Calculated properties

We ran r²SCAN on Ba4As2Se in Pbam and found that its theoretical energy gap is 0.41 eV.
We ran DD-RSH-CAM with spin-orbit coupling on triclinic CaTh4(AsO4)6 in P1, triclinic and found that its theoretical energy gap is 8.29 eV.
When Y6Ge4SiTe in Pmmn is calculated with r²SCAN, the theoretical energy gap is 0.00 eV.
We ran r²SCAN on rhombohedral Bi2MgTiO6 in R3, rhombohedral and found that its theoretical energy gap is 3.13 eV.
When rhombohedral LaAc3O3(O2)3 in R3c, rhombohedral is calculated with HSE06, the theoretical energy gap is 4.11 eV.
We ran r2SCAN+rVV10 on trigonal Cs2Rb2Hf5O12 in P-3, trigonal and found that its theoretical energy gap is 4.73 eV.
When orthorhombic CuMg2AlS4 in Pmn21, orthorhombic is calculated with HSE06, the theoretical energy gap is 3.56 eV.
We ran HSE06 with spin-orbit coupling on PbLaS in Pmmn and found that its theoretical energy gap is 0.00 eV.
When Y2Cu5Be2Al3 in C2/m is calculated with HSEsol, the theoretical energy gap is 0.00 eV.
When monoclinic K4Cu2Te2S in C2/c, monoclinic is calculated with HSE06, the theoretical energy gap is 2.84 eV.
We ran r2SCANh on BaRu2Al5 in C2/m and found that its theoretical energy gap is 0.00 eV.
We ran DD-RSH-CAM with spin-orbit coupling on NaAgP6O16 in P1 and found that its theoretical energy gap is 7.76 eV.
We ran r²SCAN on tetragonal Ba4Hf2C2O7 in P4/mmm, tetragonal and found that its theoretical energy gap is 2.22 eV.
When cubic Sr6Zn3Ga2Sn2Se16 in I213, cubic is calculated with HSE06, the theoretical energy gap is 2.69 eV.
When monoclinic InSbS4 in P2/m, monoclinic is calculated with DD-r2SCANH with spin-orbit coupling, the theoretical energy gap is 1.28 eV.
When orthorhombic FeRuAl4 in F222, orthorhombic is calculated with HSE06, the theoretical energy gap is 0.17 eV.